Calculated properties

1. ZrTiS2Se2, sheet: GGA-PBEsol E<sub>vac</sub> − E<sub>F</sub> 5.50 eV
2. yttrium monochloride (YCl), 2D form, biaxial strain ε<sub>∥</sub> = +1.2%: GGA-PBEsol E<sub>vac</sub> − E<sub>F</sub> 4.67 eV
3. niobium ditelluride (NbTe<sub>2</sub>), 2D form: r²SCAN E<sub>vac</sub> − E<sub>F</sub> 5.17 eV
4. ZrVSe<sub>2</sub>Te<sub>2</sub>, 2D form: GGA-PBEsol (remark: doubtful) E<sub>vac</sub> − E<sub>F</sub> 4.85 eV